formula & symmetry & theory & calculated bandgap [eV] \\
\hline
MoMnP$_{2}$ & P$\bar{3}$m1 & GGA-PBE & 0.0 \\